Simulation summary

* monoclinic PtMoO4 in P2/c, No. 13: mTASK density of states within about 0.4 eV of the Fermi level 0.359 states/eV per atom
* triclinic C18H4F4N4Te4 in P-1, No. 2: r2SCAN+D4 lowest optical phonon at the zone centre (negative if imaginary) 24.67 cm⁻¹
* IrCu7 in P4/mmm, +3.6% shear strain between [100] and [001]: vdW-DF-C09 density of states within about 0.2 eV of the Fermi level 0.458 states/eV per atom
* rhombohedral ZnAlSbSe in R3m, No. 160: DFT-PBEsol (remark: without LO-TO splitting) top optical phonon 345 cm-1